Calculated properties

PBEsol predicts that Al_Ru× in tetragonal Ru₂Al₃ in I4/mmm, no. 139 (25-atom cell) has a density of states within about 0.4 eV of the Fermi energy of 0.313 states/eV per atom.

PBEsol gives Cd_Al (site 1 of 2) in monoclinic In₂AlN₂As in Pm, no. 6 (1 in 4) a density of states within about 0.4 eV of the Fermi energy of 0.086 states/eV per atom.

PBEsol gives Hf5ZrAl2N2 in Cm a density of states within about 0.4 eV of the Fermi energy of 0.512 states/eV per atom.

PBE gives orthorhombic ZrSnH₃ in Cmcm, no. 63 a density of states within about 0.4 eV of the Fermi energy of 0.198 states/eV per atom.